First-principles data

With rev-vdW-DF2, we obtain for the reaction Ir(C2H4)2(Cp)* + O* → Ir(C2H4)2* + cyclo[CH(O)CHCHCHCH]* on Ir(211) (remark: this method puts whole depositions too far uphill) a ΔE_rxn (species adsorbed separately) of -1.17 eV.
Calculations on CH3CH2CH2* → CH3CH2CH* + H* on the Al-terminated Al3Ti(110) surface with optB88-vdW//rev-vdW-DF2 (remark: not checked against measurements) yield a ΔE_rxn (species adsorbed separately) of 0.23 eV.
With rev-vdW-DF2//r2SCAN+rVV10, we obtain for the reaction C4H10O3P* + H2 → BuPO3H2 + H* at a full inhibitor layer of butylphosphonic acid (bound by BuPO3H2 + OH* → PC4H10O3* + H2O; 5.6 per nm²) on Cu2O(100) with 5.6 bridging OH per nm² (a model of copper's native oxide) (1.43 nm² cell) (remark: r2SCAN+rVV10 missed its lab check on layers' densities and losses) an energy change of reaction from isolated reactants to adsorbed products of 0.52 eV, a reaction energy between isolated reactants and isolated products of 1.21 eV and a by-product desorption energy of 0.69 eV.
With r2SCAN+rVV10//rev-vdW-DF2, we obtain for *Mo(NH2)Br → *Mo(HBr)(NH) on β-Mo2N(001) (Mo/N termination) (remark: this method puts whole depositions too far uphill; the program warned about an electronic state) a ΔE_rxn (species adsorbed separately) of 2.76 eV.
Calculations on the reaction Ru(OH)* → Ru* + OH* on Ru/Si-terminated CsCl-type RuSi(110) with r2SCAN+rVV10//rev-vdW-DF2 (remark: this method puts whole depositions too far uphill) yield a ΔE_rxn (species adsorbed separately) of 0.28 eV.
With rev-vdW-DF2, we obtain for the reaction RuCp2* + O* → Ru(cyclo[CCHCHCHCH])(Cp)* + OH* on Ru(0001) (remark: this method puts whole depositions too far uphill) a ΔE_rxn (species adsorbed separately) of -1.73 eV.
With r2SCAN+rVV10, we obtain for the reaction [C4H9S]* + TaCl5 → Cl* + [C4H9S]TaCl4 at a full inhibitor layer of butanethiol (bound by BuSH → C4H9S* + ½ H2; 5.9 per nm²) on clean (110) surface of molybdenum (lateral cell area: 1.54 nm²) (remark: not checked against measurements) an energy change of reaction from isolated reactants to adsorbed products of 0.96 eV.
Calculations on the reaction Si-N + H2 → Si-H + H-N of one molecule with one Si-N bond in a-SiBCN containing 8 at.% H (Si28B24N54C8H10 cell) (one typical site: 1.75 Å bond, attacked Si with 4 N neighbors, leaving N with 1 B and 2 Si neighbors, angles to the bond 109° and 129°) with r2SCAN+rVV10 (remark: this method missed its lab check on reaction energies; the glass is a bond-switching model; other bonds change too; this glass's gap and easiest reactions may be those of defects; the attacked bond doesn't fully break) yield an E(product) − E(empty glass) − E(free molecule) of 1.95 eV.
Calculations on the surface reaction SiClF_ads → SiF_ads + Cl_ads on CoSi(100), Co/Si termination with rev-vdW-DF2 (remark: not checked against measurements) yield a ΔE_rxn (species adsorbed separately) of 0.17 eV.
With r2SCAN+rVV10//rev-vdW-DF2, we obtain for the ALD surface step ScBr* + H* → Sc* + HBr* on the Al/Sc-terminated Al3Sc(111) slab (remark: this method puts whole depositions too far uphill) a ΔE_rxn (species adsorbed separately) of 3.04 eV.
Calculations on the reaction [C2F3O2]* + Ru(tmm)(CO)3 → [C2F3O2]Ru(tmm)(CO)2* + CO (Ru(tmm)(CO)3 = tricarbonyl(trimethylenemethane)ruthenium) at a full inhibitor layer of CF3COOH (bound by CF3COOH + OH* → C2O2F3* + H2O; 3.4 per nm²) on amorphous SiO2 with 4.1 OH per nm² (1.45 nm² cell) with optB88-vdW//r2SCAN+rVV10 (remark: not checked against measurements; one patch of a glass that a learned potential made; the slab has a lower form) yield an energy change of reaction from isolated reactants to adsorbed products of 0.50 eV and a reaction energy between isolated reactants and isolated products of 0.94 eV.
Calculations on the reaction CF3C(O)2CC(CF3)O* → CF3C(O)CC(CF3)O* + O* on Rh(211) with rev-vdW-DF2 (remark: not checked against measurements) yield a ΔE_rxn (species adsorbed separately) of -0.66 eV.